- C20H22N4O6S2 in P-1: r2SCAN+rVV10 electron density of states mass 9.3 m_e, effective density of conduction states at 300 K 7.1e+20 per cm³, distance to the next conduction band 0.37 eV, hole density of states mass 23 m_e, effective density of valence states at 300 K 2.7e+21 per cm³, distance to the next valence band 0.39 eV